polar Pca2_1 Hf0.5Zr0.5O2(001) slab between the (110) faces of two tungsten electrodes shorted together, 8-cation-plane ordered-alloy film, bcc W electrodes strained to the film's in-plane lattice, abrupt monodomain model, P referenced to cubic fluorite, top electrode's interfacial plane replaced by Ta, polarization directed toward the top interface
functional: TASK on r²SCAN+rVV10 geometries
remark: not checked against measurements
out-of-plane electric field in the film (negative if it opposes the polarization): -0.7 MV/cm

metal-ferroelectric-metal stack of (001)-oriented P4mm BaTiO3 and Pt(001) electrodes at zero bias, 17 cation planes thick, ending in BaO, fcc Pt strained to fit the film, abrupt single-domain model, with Ca in place of all the outermost cations at its top interface, polarized away from the top interface, reached by spontaneous reversal from the opposite polarity
functional: r²SCAN+rVV10
remark: not checked against measurements
out-of-plane electric field in the film (negative if it opposes the polarization): 0.7 MV/cm

a shorted capacitor of polar (Pca21) ZrO2 (001) between Mo(110) electrodes, 8 cation planes thick, bcc Mo strained to fit the film, abrupt single-domain model, polarization counted from cubic fluorite, with 1/2 O removed and 1/2 N added for each outermost cation at its top interface, polarized toward the top interface
functional: TASK on r²SCAN+rVV10 geometries
remark: not checked against measurements
out-of-plane electric field in the film (negative if it opposes the polarization): -4.8 MV/cm

short-circuited SrNbO3(001)/wurtzite GaN(0001)/SrNbO3(001) capacitor with SrO-terminated electrodes, single-domain ferroelectric 8 cation planes thick, misfit taken up by straining cubic perovskite SrNbO3, abrupt interfaces
functional: r²SCAN+rVV10
remark: not checked against measurements; an electrode reconstructed; carriers spilled into the film in r2SCAN+rVV10, so barriers and fields reflect a pinned band edge, not the interface
out-of-plane electric field in the film (negative if it opposes the polarization): -15.4 MV/cm

WZ Al0.86Sc0.14N(0001) between (0001)-oriented titanium plates with no voltage across them, 8 cation layers thick, ordered alloy with zigzag minority-cation chains, hcp Ti strained to match the film, single domain
functional: RPBE on r²SCAN+rVV10 geometries
remark: not checked against measurements; an interface reacted
out-of-plane electric field in the film (negative if it opposes the polarization): 5.9 MV/cm

short-circuited TiN(111)/Pca2_1-Hf0.5Zr0.5O2(001)/TiN(111) heterostructure with each electrode terminated by its Ti plane, abrupt-interface monodomain model, ordered alloy 8 cation planes thick, TiN (rock salt) epitaxially strained to the film, P vs. cubic fluorite, added F coverage of 1/2 per outermost cation at the upper interface, P toward the lower interface
functional: PBEsol on r²SCAN+rVV10 geometries
remark: not checked against measurements
out-of-plane electric field in the film (negative if it opposes the polarization): -1.4 MV/cm

wurtzite Ga0.67Sc0.33N(0001) thin film sandwiched between CoAl(110) electrodes under short-circuit conditions, 8-cation-layer monodomain film, minority cations ordered in zigzag chains, sharp interfaces, CsCl-structure CoAl electrodes strained to the film lattice
functional: RPBE on r²SCAN+rVV10 geometries
remark: not checked against measurements; the electrode is strained by up to 6.6%
out-of-plane electric field in the film (negative if it opposes the polarization): 3.9 MV/cm

polar Pca2_1 HfO2(001) slab between the (110) faces of two niobium electrodes shorted together, film thickness 8 cation planes, BCC Nb electrodes strained to the film, sharp interfaces, single domain, cubic fluorite reference for P
functional: r²SCAN+rVV10
remark: not checked against measurements
out-of-plane electric field in the film (negative if it opposes the polarization): 2.7 MV/cm